SCAN gives a nanosheet of W2MoS6 an E_vac − E_CBM of 4.03 eV.

GGA-PBE gives CuCo2Ge2 in Pmma a largest Ge–ligand distance in the first coordination shell of 2.654 angstrom.